r²SCAN predicts that barium rhodium iridium oxide (BaRhIrO6) (space group P312) (at T = 600 K) has a median v_g (heat carriers, lowest-κ direction) of 1.5 km/s and a κ-weighted median phonon lifetime for transport along the least conductive direction of 5.7 ps.